a-InGaZnO<sub>4</sub> at a low density of 5.53 g/cm³, Ga atom (bonded to 4 O; 3.45 Å from the defect) at an O vacancy holding one H (charge +1; as H on metal; the missing O was bonded to 1 Ga and 2 Zn; nearest metals Ga at 1.7 Å, Zn at 1.8 Å, Zn at 2.4 Å, Zn at 3.3 Å and Zn at 3.4 Å) | LAK on r²SCAN geometries (remark: such values missed their lab check; a learned potential made the glass) | ⁷¹Ga NMR quadrupolar coupling parameter C_Q 19.3 MHz